ScKCs2F6 (Fm-3m, cubic) by r2SCAN => electronic part of the relative permittivity (ε_el) 2.22, wavenumber of the softest optical phonon 46 cm-1, maximum phonon frequency ω_max at Γ (with NAC) 532 cm-1, maximum principal refractive index n_max 1.49, largest principal Born effective charge of Sc 3.38 e
HfSeS2 (P21/m, monoclinic) by r2SCAN => electronic part of the relative permittivity (ε_el) 7.34
shcherbinaite (V2O5) by r2SCAN => electronic part of the relative permittivity (ε_el) 5.01, wavenumber of the softest optical phonon 66 cm-1, maximum phonon frequency ω_max at Γ (with NAC) 1109 cm-1, maximum principal refractive index n_max 2.43, largest principal Born effective charge of V 6.62 e; vs experimental value: electronic permittivity = 4
PbS3 (P-421m, tetragonal) by r2SCAN => electronic part of the relative permittivity (ε_el) 10.83
LaTlF4 (P4/mmm, tetragonal) by r2SCAN => electronic part of the relative permittivity (ε_el) 2.78, wavenumber of the softest optical phonon 55 cm-1, maximum phonon frequency ω_max 382 cm-1
β-CdP2 (P43212, tetragonal) by r2SCAN => electronic part of the relative permittivity (ε_el) 8.91, lowest optical phonon frequency ω_opt(Γ) 40 cm-1, maximum phonon frequency ω_max at Γ (with NAC) 468 cm-1; vs experimental value: CdP2 (tetragonal): electronic permittivity = 8.1 (single crystal, in the basal plane, 300 K, infrared reflectivity oscillator fit)
FeAsTe (P21/c) by r2SCAN => electronic part of the relative permittivity (ε_el) 21.35, wavenumber of the softest optical phonon 103 cm-1, maximum phonon frequency ω_max at Γ (with NAC) 353 cm-1, maximum principal refractive index n_max 4.73, mean Born effective charge Z* of iron -5.57 e
Ba2HfTe2Se2 (I4/mmm) by r2SCAN => electronic part of the relative permittivity (ε_el) 8.25